DFT results

Within ωB97M-V//PBE0-D3(BJ), the gas-phase reaction TaF5 + H2 → TaHF4 + HF (remark: not checked against measurements) is found to have a ΔrH(298 K) of 157.8 kJ/mol, a free energy change ΔG for the reaction at 298 K, 1 bar of 148 kJ/mol, a free energy change ΔG for the reaction at 500 K, 1 bar of 141 kJ/mol and a free energy change ΔG for the reaction at 700 K, 1 bar of 135 kJ/mol.